## Nb3VCN3 (Pmm2)
PET-OMAD-S (machine-learned potential) results
lowest zone-center optical phonon frequency (negative if imaginary): -109.2 1/cm

## YSc2In2N5 (R-3m)
MACE-MPA-0+D3(BJ) (machine-learned potential) results
lowest zone-center optical phonon frequency (negative if imaginary): 74.61 1/cm